First-principles data

At the r²SCAN level, Ti3V3Ge5 (space group C2/m) shows a mean atoms-in-molecules (AIM) basin volume for Ti of 10.9 Å³, a mean atoms-in-molecules (AIM) basin volume for V of 11.0 Å³ and a mean atoms-in-molecules (AIM) basin volume for Ge of 19.3 Å³.